Calculated properties

β-Ga2O3, Ga-site Co, on the Ga site with 6 O neighbours at a mean 2.00 Å, net spin 0 μB at charge 0 and 1 μB at charge -1, in a metastable form at charge -1 by DD-r2SCAN (remark: the spin is unsure; a lower electronic state was found; a real capture probably passes through an excited state; such barriers missed their lab check, and real ones can be far lower) -> classical capture barrier from the configuration-coordinate curves (electron capture at charge 0) 0.04 eV, Marcus capture barrier (electron capture at charge 0) 0.04 eV